tetragonal intermetallic Ti6IrPd [No. 139] | r2SCAN+SOC | calculated band gap: 0.00 eV